With PBEsol ΔSCF on r²SCAN+rVV10 geometries, we obtain for a surface Ru atom (bonded to 9 Ru, and to F of the adsorbate; level with the adsorbate-free surface's top heavy atom; one of 3 alike) beside adsorbed atomic F on uncovered (0001) face of ruthenium (coverage 0.99 per nm²) (remark: its lab check passed, but had no case like this) an EB(Ru 3d5/2) (EF = 0, calibrated to one experimental line) of 279.76 eV and a Ru 3d5/2 relative binding energy (substrate line set to zero) of -0.23 eV.